Simulation summary

formula, space group, system, observed, theory, workfunction [eV]
(101̄0) hexagonal close-packed ruthenium surface, -, film thickness 9.3 Å, "work function 4.6 eV (single crystal, (10-10) face, recommended from several methods)", PW91, 4.81
Pt₃Au₂Cu, -, "thin film exposing the (100) face, thickness ≈ 9 Å, indices referred to the ordered cell, In substituted for the outermost Au", -, revPBE, 4.20
BaZrGe2, Pmn21, "(100) surface, 5.8 Å film", -, LDA, 3.19
(112̄0) WC-type niobium nitride surface, -, film thickness 5.9 Å, NbN (phase not stated): work function 3.92 eV, PBE, 4.01